Computed values

Formula & System & Theory & Remark & Ga 1s binding energy shift without final-state effects, relative to the Ga average in the defect-free film [eV] & Initial-state chemical shift of the Ga 1s XPS binding energy from the same atom's defect-free value [eV] \\
\hline
amorphous InGaZnO4 of low density (4.75 g/cm³) & Ga atom (bonded to 4 O; 3.39 Å from the defect) at an O vacancy (charge +2; the missing O was bonded to 2 In and 1 Ga; nearest metals In at 1.9 Å, In at 2.5 Å, Ga at 2.7 Å, Ga at 3.4 Å and In at 3.8 Å) & r²SCAN & not checked against measurements; a learned potential made the glass; without the cell's charged background, about 0.2 eV higher per unit of positive charge; with the core hole its sign may differ & -0.26 & -0.08 \\
a-Ga$_{2}$O$_{3}$ & Ga atom (bonded to 5 O; 3.23 Å from the defect) at interstitial H (charge -1; as H on metal; nearest metals Ga at 1.5 Å, Ga at 2.9 Å, Ga at 2.9 Å, Ga at 3.0 Å and Ga at 3.0 Å) & r²SCAN & not checked against measurements; a learned potential made the glass; usually not the lowest form at this charge; includes a lasting rearrangement of the glass; without the cell's charged background, about 0.2 eV higher per unit of positive charge; with the core hole its sign may differ & -0.07 & 0.15 \\